At the r2SCAN level, a (001)-oriented film of RhPtPd4 (about 13 Å thick, orientation given in the ordered crystal's axes, with silver in place of the outermost palladium) shows a density of states N(E) averaged over approximately EF ± 0.2 eV of 1.079 states/eV per atom, a spin polarization near the Fermi level of -52.85 % and a maximum site-projected spin moment of 1.456 μB.